Task: estimate the PBEsol result for ordered HgTe<sub>0.5</sub>S<sub>0.5</sub> (space group P1).
Answer: enthalpy of formation -0.11 eV atom⁻¹

Q: What does PBEsol give for an Au<sub>As</sub><sup>0</sup> center in SrAuAs (space group P-6m2) (24-atom host supercell, chemical potentials taken from the elemental phases)?
A: The defect formation enthalpy ΔH<sub>f</sub> is 1.10 eV.

Task: estimate the HSE12 result for a Vac<sub>Se</sub><sup>0</sup> center (site 3 of 5) in Ga<sub>4</sub>Al<sub>4</sub>Te<sub>3</sub>Se<sub>5</sub> (space group P3m1) (periodic cell with 48 atoms).
Answer: calculated maximum gap around the Fermi energy 0.992 eV and calculated energy gap between occupied and unoccupied states 0.992 eV

Task: estimate the PBEsol result for Ba2CaB2Se3S3 (space group P1).
Answer: effective mass of electrons 0.85 m_0

Task: estimate the HSE06 result for the Sc<sub>3</sub>IrO(10-10) surface (space group R-3c) (5.3 Å thin film).
Answer: calculated electronic band gap 0.00 eV

Task: estimate the PBEsol+SOC result for Sn substituting for Bi in SrCuBi (space group P-6m2) (1 in 8) (remark: doubtful).
Answer: average DOS within approximately ±0.4 eV of the Fermi level 0.346 states/eV per atom

Q: What does HSE06 give for the Rh<sub>2</sub>Pt<sub>3</sub>(001) surface (space group I4/mmm) (9.7 Å thin film)?
A: The work function is 5.76 eV.

Task: estimate the HSE06 result for the Ca<sub>2</sub>Rh(111) surface (space group Fm-3m) (3.9 Å thin film).
Answer: work function 2.71 eV

Q: What does HSE06 give for a K<sub>La</sub> center in LaCo<sub>2</sub>BP (space group I4mm) (substitution level 1/5)?
A: The average DOS within approximately ±0.4 eV of the Fermi level is 0.309 states/eV per atom.

Q: What does PBEsol give for Hf<sub>3</sub>ZrBi<sub>2</sub>P<sub>2</sub> (space group P3m1)?
A: The average DOS within approximately ±0.4 eV of the Fermi level is 0.328 states/eV per atom, the modulus of rigidity (Hill average) is 68.02 GPa, the Hill-averaged Young's modulus is 171.8 GPa, the C11 is 179.8 GPa, the C12 is 79.00 GPa and the C13 is 94.36 GPa.

Q: What does r2SCAN give for Ag substituting for In in ZnIn2 (space group Fm-3m) (1 in 16) (remark: doubtful)?
A: The average DOS within approximately ±0.4 eV of the Fermi level is 0.355 states/eV per atom.

Q: What does LDA give for ScGeSe (space group P4/nmm)?
A: The enthalpy of formation is -1.17 eV atom⁻¹.

Q: What does BEEF-vdW give for La<sub>3</sub>IrNi<sub>2</sub>Sn<sub>3</sub> (space group P-62m)?
A: The average DOS within approximately ±0.2 eV of the Fermi level is 0.469 states/eV per atom.

Task: estimate the HISS result for Cu<sub>2</sub>ZnSnSe<sub>4</sub> (space group I-42m) (remark: doubtful).
Answer: calculated maximum gap around the Fermi energy 1.020 eV
In the lab, Cu2ZnSnSe4 (I-4) shows a band gap of 1.0 eV (direct).

Task: estimate the rVV10 result for ordered HfS<sub>1.5</sub>Te<sub>0.5</sub> (space group Pm).
Answer: average DOS within approximately ±0.2 eV of the Fermi level 0.079 states/eV per atom, modulus of rigidity (Hill average) 20.17 GPa, Hill-averaged Young's modulus 50.08 GPa and Poisson's ratio (Hill) 0.241

Q: What does HSE06 give for a Re<sub>Mn</sub> center in Mn<sub>2</sub>Al (space group I4/mmm) (substitution level 1/18) (remark: doubtful: the k-mesh, or the interpolation on it, may be too coarse)?
A: The average DOS within approximately ±0.4 eV of the Fermi level is 0.586 states/eV per atom.

Task: estimate the HSE06 result for a neutral Co interstitial in K2AgCoH6 (space group P-3m1) (30-atom cell).
Answer: calculated maximum gap around the Fermi energy 1.346 eV, calculated energy gap between occupied and unoccupied states 0.344 eV, net magnetic moment of the simulation cell (spin only) 3 μB and largest atomic spin magnetic moment 1.454 μB

Q: What does r2SCAN give for MgZn<sub>6</sub>Se<sub>5</sub>Te<sub>2</sub> (space group R3m)?
A: The calculated maximum gap around the Fermi energy is 0.795 eV and the calculated energy gap between occupied and unoccupied states is 0.795 eV.

Q: What does PET-OMat-S+D3(BJ) (machine-learned potential) give for Te substituting for S (site 2 of 4) in Hg3Zn4S7 (space group I-4m2) (1 in 14)?
A: The energy of substitution is 0.86 eV.

Q: What does r²SCAN+D3(BJ) give for a Mo<sub>V</sub><sup>0</sup> center (next to 6 S) in Mo<sub>2</sub>V<sub>2</sub>S<sub>7</sub>Se (space group P3m1) (36-atom host supercell, chemical potentials taken from the elemental phases)?
A: The defect formation enthalpy ΔH<sub>f</sub> is 0.49 eV.

Task: estimate the r²SCAN+SOC result for the TaPt<sub>8</sub>(001) surface (space group I4/mmm) (5.9 Å thin film).
Answer: average DOS within approximately ±0.2 eV of the Fermi level 0.938 states/eV per atom

Task: estimate the PBEsol result for the NpO<sub>2</sub>(311) surface (space group Fm-3m) (8.0 Å thin film).
Answer: surface energy per unit area 1.79 J/m²

Task: estimate the r²SCAN+D3(BJ) result for a Ge<sub>Ga</sub> center in AgCd<sub>2</sub>GaTe<sub>4</sub> (space group I-42m) (substitution level 1/4).
Answer: energy of substitution 1.55 eV

Q: What does BEEF-vdW give for ScAlInTe<sub>4</sub> (space group Imma)?
A: The average DOS within approximately ±0.4 eV of the Fermi level is 0.379 states/eV per atom.

Task: estimate the HISS result for a Co<sub>Pd</sub> center (10-fold site) in CaPd<sub>12</sub> (space group P6/mmm) (substitution level 1/36) (remark: doubtful).
Answer: net magnetic moment of the simulation cell (spin only) 13.34 μB

Q: What does DD-r²SCANH give for a Mg<sub>i</sub><sup>0</sup> center in Mg<sub>3</sub>Cd<sub>3</sub>S<sub>4</sub>Te<sub>2</sub> (space group Cm) (periodic cell with 36 atoms) (remark: doubtful: a label or description may not fit the structure that was computed)?
A: The calculated maximum gap around the Fermi energy is 0.836 eV and the calculated energy gap between occupied and unoccupied states is 0.720 eV.

Q: What does r²SCAN+SOC give for a neutral Mo vacancy (site 3 of 3) in WMo3C4 (space group Pmn21) (32-atom cell, from the pure elements) (remark: doubtful: it includes the strain energy of another functional's geometry)?
A: The defect formation enthalpy ΔH<sub>f</sub> is 5.94 eV.

Q: What does PBEsol give for a neutral Zr-on-Zn antisite in Zr2RuZn3 (space group R-3m) (24-atom cell, from the pure elements)?
A: The defect formation enthalpy ΔH<sub>f</sub> is 0.63 eV.

Q: What does r²SCAN+rVV10 give for Ti<sub>2</sub>MnSe<sub>3</sub>S<sub>3</sub> (space group Cm)?
A: The total magnetic moment per atom is 0.34 μB/atom.

Task: estimate the HSE06+D3 result for a 2D form of CuC<sub>4</sub>N<sub>2</sub>H<sub>4</sub>Cl<sub>2</sub> (space group C2/m) (1L).
Answer: cleavage energy E<sub>cl</sub> 0.28 J/m²

Q: What does HSE12s give for the CoNiZnGe(110) surface (space group F-43m) (8.1 Å thin film)?
A: The total magnetic moment per atom is 0.46 μB/atom.

Q: What does r2SCAN give for Fe (space group Fm-3m)?
A: The largest atomic spin magnetic moment is 2.622 μB.
Experimentally, Fe (fcc, Fm-3m) has an ordered moment of 0.7 μB (for Fe, metastable fcc phase).